| compound | symmetry | case | theory | electron affinity [eV] | measured |
|---|---|---|---|---|---|
| monoclinic yttria | No. 12 | (100) slab, film thickness 18.2 Å | DFT-PBEsol | 1.56 | Y2O3 (Ia-3): electron affinity = 1.84 eV |